First-principles data

compound & space group & case & functional & result \\
\hline
cordierite (Mg$_{2}$Al$_{4}$Si$_{5}$O$_{18}$) & - & (1 1 0) surface, terminated by a half-occupied layer of Al$_{2}$Si$_{2}$, with 4 O beneath & r²SCAN & out-of-plane displacement of outer aluminum atoms (positive away from the slab centre) -0.54 Å; out-of-plane displacement of outer silicon atoms (positive away from the slab centre) -0.89 Å \\
pyrochlore Nd$_{2}$Pt$_{2}$O$_{7}$(1 0 0) surface & - & terminated by a half-occupied layer of Nd$_{2}$Pt$_{2}$, with O beneath & r²SCAN & out-of-plane displacement of outer neodymium atoms (positive away from the slab centre) -0.23 Å; out-of-plane displacement of outer platinum atoms (positive away from the slab centre) -0.77 Å \\
C$_{3}$H$_{6}$N$_{7}$NaO$_{2}$(1 0 -1) surface & C2/c, #15 & terminated by a half-occupied layer of Na, with N beneath & r²SCAN+rVV10 & out-of-plane displacement of outer sodium atoms (positive away from the slab centre) -0.29 Å \\
MgV$_{2}$O$_{5}$ (magnesium vanadium oxide) & Cmcm, #63 & (0 0 1) surface, O-terminated, with V beneath & r²SCAN+U & out-of-plane displacement of outer oxygen atoms (positive away from the slab centre) -0.02 Å \\
AlCrSbO6 & P42nm & (100) surface, ending in 3 O over AlCrSb & r²SCAN+U & out-of-plane displacement of outer oxygen atoms (positive away from the slab centre) 0.10 Å \\
CoSnO$_{3}$ (cobalt tin oxide) & R3c, #161 & (11-20) surface, O-terminated, with O and O beneath & r²SCAN+U & out-of-plane displacement of outer oxygen atoms (positive away from the slab centre) -0.02 Å \\
Gd$_{4}$Hf$_{3}$O$_{12}$ (gadolinium hafnium oxide) & P-1, #2 & (1 1 1) surface, O-terminated, with O and O beneath & r²SCAN & out-of-plane displacement of outer oxygen atoms (positive away from the slab centre) -0.51 Å \\
Ba$_{2}$SrTi$_{3}$O$_{9}$ (barium strontium titanium oxide) & Cmm2, #35 & (0 1 0) surface, terminated by a half-occupied layer of O, with BaTiO, 2 O and SrTiO beneath & r²SCAN & out-of-plane displacement of outer oxygen atoms (positive away from the slab centre) -0.28 Å \\
InN (indium nitride) & F-43m, #216 & (1 0 0) surface, terminated by a half-occupied layer of In, with N beneath & r²SCAN & out-of-plane displacement of outer indium atoms (positive away from the slab centre) -0.54 Å \\
Li$_{3}$Ba$_{2}$TaN$_{4}$ (lithium barium tantalum nitride) & C2/c, #15 & (1 0 0) surface, Li-terminated, with Ba beneath & r²SCAN & out-of-plane displacement of outer lithium atoms (positive away from the slab centre) -0.23 Å \\
Cd2GeP4 & Pnma & (001) surface, ending in 2 P over 2 Cd & r²SCAN & out-of-plane displacement of outer phosphorus atoms (positive away from the slab centre) 0.19 Å \\
Cd4BeSe5 & I-4 & (110) surface, ending in half a plane of Se over Cd & r²SCAN+rVV10 & out-of-plane displacement of outer selenium atoms (positive away from the slab centre) 0.17 Å \\
low-temperature 4H-SrMnO$_{3}$(0 0 1) surface & - & terminated by a half-occupied layer of SrO, with O and Mn beneath & r²SCAN+U & out-of-plane displacement of outer oxygen atoms (positive away from the slab centre) -0.30 Å; out-of-plane displacement of outer strontium atoms (positive away from the slab centre) -0.05 Å \\
ZnNi(CN)$_{4}$(1 0 2) surface & P4$_{2}$/mcm, #132 & terminated by N (out of CN), with C (out of CN) and CN beneath & r²SCAN & out-of-plane displacement of outer nitrogen atoms (positive away from the slab centre) -1.77 Å \\
ScTa$_{4}$B$_{6}$ (scandium tantalum boride) & Cmmm, #65 & (0 0 1) surface, terminated by a half-occupied layer of Ta$_{2}$B$_{4}$, with ScTa$_{2}$B$_{2}$ beneath & r²SCAN & out-of-plane displacement of outer tantalum atoms (positive away from the slab centre) -0.12 Å \\
NaGe2VO6 & C2/c & (110) surface, ending in O over VO & r²SCAN+U & out-of-plane displacement of outer oxygen atoms (positive away from the slab centre) 0.08 Å \\
KCr$_{5}$S$_{8}$ (potassium chromium sulfide) & C2/m, #12 & (2 0 -1) surface, terminated by a half-occupied layer of K, with CrS beneath & r²SCAN & out-of-plane displacement of outer potassium atoms (positive away from the slab centre) -0.51 Å \\
TiSe$_{3}$ (titanium selenide) & P2$_{1}$/m, #11 & (1 0 0) surface, Se-terminated, with Ti beneath & r²SCAN+rVV10 & out-of-plane displacement of outer selenium atoms (positive away from the slab centre) 0.01 Å \\
Ag$_{2}$ZnFeF$_{7}$ weberite(0 1 0) surface & - & terminated by a half-occupied layer of F, with a half-occupied layer of AgZn, a half-occupied layer of F and 2 F beneath & r²SCAN+U & out-of-plane displacement of outer fluorine atoms (positive away from the slab centre) -0.08 Å \\
In$_{4}$Se$_{3}$ (indium selenide) & Pnnm, #58 & (1 0 0) surface, In-terminated, with In and InSe beneath & r²SCAN+rVV10 & out-of-plane displacement of outer indium atoms (positive away from the slab centre) -0.85 Å \\
ZnC$_{2}$O$_{4}$(0 0 1) surface & P2$_{1}$/c, #14 & O-terminated, with O and C beneath & r²SCAN & out-of-plane displacement of outer oxygen atoms (positive away from the slab centre) 0.00 Å \\
intermetallic InBi(1 0 0) surface & P4/nmm, #129 & InBi-terminated, with InBi beneath & r²SCAN+rVV10 & out-of-plane displacement of outer indium atoms (positive away from the slab centre) -0.12 Å; out-of-plane displacement of outer bismuth atoms (positive away from the slab centre) 0.00 Å \\
orthorhombic La$_{2}$Ti$_{2}$O$_{7}$(0 1 0) surface & Cmc2$_{1}$, #36 & O-terminated, with LaO beneath & r²SCAN & out-of-plane displacement of outer oxygen atoms (positive away from the slab centre) -0.06 Å \\
TiTaC2 & R-3m & (10-14) surface, ending in TiTaC2 over TiTaC2 & r²SCAN & out-of-plane displacement of outer carbon atoms (positive away from the slab centre) 0.04 Å; out-of-plane displacement of outer titanium atoms (positive away from the slab centre) -0.10 Å; out-of-plane displacement of outer tantalum atoms (positive away from the slab centre) -0.11 Å \\
Pd3Zn5 & Cmmm & (110) surface, ending in half a plane of Zn over Pd & r²SCAN & out-of-plane displacement of outer zinc atoms (positive away from the slab centre) -0.20 Å \\
KPdPS4 & P42/mnm & (102) surface, ending in half a plane of P over S & r²SCAN+rVV10 & out-of-plane displacement of outer phosphorus atoms (positive away from the slab centre) -0.48 Å \\
antifluorite K2PtCl6 & - & (110) surface, ending in 2 Cl over K2PtCl2 & r²SCAN+rVV10 & out-of-plane displacement of outer chlorine atoms (positive away from the slab centre) -0.07 Å \\
MnTiF$_{6}$ (manganese titanium fluoride) & Fm-3m, #225 & (1 0 0) surface, F-terminated, with MnTiF$_{4}$ beneath & r²SCAN+U & out-of-plane displacement of outer fluorine atoms (positive away from the slab centre) 0.02 Å \\
NaNd$_{3}$GeS$_{7}$(11-20) surface & P6$_{3}$, #173 & terminated by a half-occupied layer of Na$_{2}$Ge$_{2}$S$_{2}$, with 2 S beneath & r²SCAN & out-of-plane displacement of outer sodium atoms (positive away from the slab centre) 0.27 Å; out-of-plane displacement of outer sulfur atoms (positive away from the slab centre) -0.20 Å; out-of-plane displacement of outer germanium atoms (positive away from the slab centre) -1.08 Å \\
Cu$_{4}$Si (copper silicide) & I4/m, #87 & (1 2 1) surface, Cu$_{4}$Si-terminated, with Cu$_{4}$Si beneath & r²SCAN & out-of-plane displacement of outer copper atoms (positive away from the slab centre) 0.00 Å; out-of-plane displacement of outer silicon atoms (positive away from the slab centre) 0.02 Å \\
MgP$_{2}$O$_{6}$(0 1 0) surface & C2/c, #15 & terminated by 2 O, with Mg beneath & r²SCAN & out-of-plane displacement of outer oxygen atoms (positive away from the slab centre) 0.12 Å \\
TbMo6S8 & R-3 & (01-12) surface, ending in S over half a plane of S and Mo & r²SCAN & out-of-plane displacement of outer sulfur atoms (positive away from the slab centre) 0.12 Å \\